| crystal | system | method | remark | result |
|---|---|---|---|---|
| interstitial O in amorphous InGaZnO4 of low density (5.53 g/cm³) | at a site where it rests at charge 0 as a peroxide ion, with O bonded to Ga at 1.86 Å, and O bonded to Zn at 2.12 Å, Zn at 2.14 Å, In at 2.22 Å | DD-PBE0 | a learned potential made the glass; not checked against measurements, and a related check on crystals missed; a single hole may be bound too weakly; one site in one model | (0/−1) level's depth below the conduction band minimum 0.40 eV; (−1/−2) level's depth below the conduction band minimum 1.85 eV; (0/−1) level relative to the valence band maximum 3.32 eV; (−1/−2) level relative to the valence band maximum 1.87 eV |
| one N atom replacing one O atom in a-Ga₂O₃ | on a threefold-coordinated O site with Ga neighbors at 1.86, 1.90 and 1.92 Å in the pristine host | hybrid DFT (HSE06) | a learned potential made the glass; not checked against measurements, and a related check on crystals missed; the RPA puts such levels lower in energy; one site in one model | (+1/−1) level's depth below the conduction band minimum 1.43 eV |
| interstitial oxygen in amorphous indium zinc oxide (In:Zn = 1:3) | site-averaged value | DD-PBE0 | a learned potential made the glass; not checked against measurements, and a related check on crystals missed | (0/−2) level's depth below the conduction band minimum 0.86 eV; (0/−2) level relative to the valence band maximum 1.90 eV |
| N on O's site in amorphous In-Zn oxide (In:Zn = 1:1) | at an O site originally bonded to Zn at 1.95 Å, In at 2.05 Å, In at 2.11 Å | hybrid DFT (HSE06) | a learned potential made the glass; not checked against measurements, and a related check on crystals missed; a single hole may be bound too weakly; one site in one model | (+1/0) level's depth below the conduction band minimum -0.06 eV; (0/−1) level's depth below the conduction band minimum 0.53 eV; (+1/0) level relative to the valence band maximum 2.15 eV; (0/−1) level relative to the valence band maximum 1.57 eV |
| a-In-Ga-Zn-O (In:Ga:Zn = 1:2:1) containing an O_i defect | site that forms a peroxide in charge state 0, with one O bonded to Ga at 1.91 and 2.11 Å and the other to Ga at 1.95 Å and Zn at 2.03 Å | DD-PBE0 | a learned potential made the glass; not checked against measurements, and a related check on crystals missed; one site in one model; includes a lasting rearrangement of the glass | (0/−2) level's depth below the conduction band minimum 1.35 eV; (0/−2) level relative to the valence band maximum 2.39 eV |
| substitutional F at the O site in a-InGaZnO with In:Ga:Zn = 1:4:1 | O site originally coordinated by two Ga at 1.81 and 1.87 Å and one Zn at 1.94 Å | DFT (r2SCAN) | a learned potential made the glass; not checked against measurements; one site in one model | (+1/−1) level's depth below the conduction band minimum -0.76 eV |
| (O₂)_i in a-InZnO (In:Zn = 5:1) | site bordering a void, geometry at charge 0: spin-triplet O₂, both O atoms without metal bonds | hybrid DFT (HSE06) | a learned potential made the glass; not checked against measurements, and a related check on crystals missed; one site in one model | (0/−1) level's depth below the conduction band minimum 0.03 eV |
| fluorine substituting for oxygen in amorphous indium gallium oxide with In:Ga = 1:5 | on a threefold-coordinated O site with Ga neighbors at 1.80, 1.85 and 1.95 Å in the pristine host | hybrid DFT (HSE06) | a learned potential made the glass; not checked against measurements; one site in one model | (+1/−1) level's depth below the conduction band minimum -0.09 eV |